Q: What does r²SCAN give for Sr2RhHfO6 [Fm-3m]?
A: The permittivity at 633 nm (ε1) is 4.6 and the permittivity at 633 nm (ε2) is 0.30.

Q: What does r²SCAN give for ordered Sc$_{0.125}$Al$_{0.875}$N [Cm, monoclinic]?
A: The shear modulus is 109 GPa, the Young's modulus is 276 GPa, the Poisson ratio is 0.27, the density is 3.30 g/cm³, the hydrostatic bulk modulus is 198 GPa and the universal anisotropy index is 0.02.